Simulation summary

We ran DFT-PBEsol on WMoGe2Si2 (P4mm) and found that its electronic density of states near the Fermi level (within about 0.2 eV) is 0.160 states/eV per atom.
When a 2D slab of NbSSe (P6_3mc) (2 layers thick) is calculated with DFT-PBE, the electronic density of states near the Fermi level (within about 0.2 eV) is 0.877 states/eV per atom.
We ran vdW-DF2 on CoP (Pnma) and found that its electronic density of states near the Fermi level (within about 0.2 eV) is 0.693 states/eV per atom.
When TaVN2 (Imm2) is calculated with DFT-PBEsol (remark: doubtful), the electronic density of states near the Fermi level (within about 0.2 eV) is 0.096 states/eV per atom.